Computed values

[HSE] regular Si atom (as a self-trapping site) near the interface of monoclinic HfO2(001) on amorphous SiO2, 0.6 Å from interface 1 in a-SiO₂, coordinated by 4 O (remark: one site in one model; a metastable level; the carrier is trapped on other atoms nearby; this method missed its lab check): E_opt(-1→0) above the valence-band top of monoclinic HfO₂ = 4.49 eV, relaxation energy after the vertical transition from charge -1 to 0 = 1.19 eV, mass-weighted distortion ΔQ (0/-1) = 3.4 amu^½ Å